Computed values

P21/c-Hf0.5Zr0.5O2, film constrained in plane to the (001) net of the polar phase, biaxially strained by -3%, own lowest-energy orientation, alloy modeled by one Hf16Zr16O64 SQS / r2SCAN+rVV10 / monoclinic β angle: 97.6 deg / average volume per cation: 33.26 Å³ / average in-plane normal stress, (σ_1 + σ_2)/2, tension positive: -14.7 GPa
P21/c ZrO2 containing clusters of neighboring substitutional Si atoms at an overall cation fraction of 12.5%, unstrained Zr28Si4O64 supercell / r2SCAN+rVV10 (remark: the monoclinic phase is strongly distorted) / monoclinic β angle: 97.6 deg / average volume per cation: 34.56 Å³
monoclinic (P21/c) HfO2 with Y on 12.5% of the cation sites and compensating vacancies on 3.12% of the O sites, with the dopants filling adjacent cation planes in turn, normal to the polar phase's c axis, stress-free, Hf28Y4O62 cell / r2SCAN+rVV10 / monoclinic β angle: 98.2 deg / average volume per cation: 34.79 Å³
ZrO2 with the monoclinic P21/c structure and dual cation substitution by Gd (6.25%) and Ta (6.25%), stress-free, Zr28Gd2Ta2O64 SQS supercell, one configuration / r2SCAN+rVV10 / monoclinic β angle: 99.0 deg / average volume per cation: 35.21 Å³
monoclinic (P21/c) ZrO2 with Al on 12.5% of the cation sites and F on 6.25% of the anion sites, stress-free, one quasi-random Zr28Al4O60F4 cell / r2SCAN+rVV10 / monoclinic β angle: 97.6 deg / average volume per cation: 34.58 Å³
ZrO2:Co (9.38 cat%) in the monoclinic P21/c phase with compensating V_O on 4.69% of sites, stress-free, Zr29Co3O61 SQS supercell, one configuration / r2SCAN+rVV10 / monoclinic β angle: 99.0 deg / average volume per cation: 34.74 Å³ / net spin magnetization per simulation cell (FM initial moments): 9 Bohr magnetons
monoclinic (P21/c) ZrO2 with La on 12.5% of the cation sites, Si on 6.25% of the cation sites and compensating vacancies on 3.12% of the O sites, stress-free, one quasi-random Zr26La4Si2O62 cell / r2SCAN+rVV10 / monoclinic β angle: 98.9 deg / average volume per cation: 36.30 Å³
Hf0.25Zr0.75O2:Gd (12.5 cat%) in the monoclinic P21/c phase with compensating V_O on 3.12% of sites, stress-free, Zr21Hf7Gd4O62 SQS supercell, one configuration / r2SCAN+rVV10 / monoclinic β angle: 98.7 deg / average volume per cation: 35.67 Å³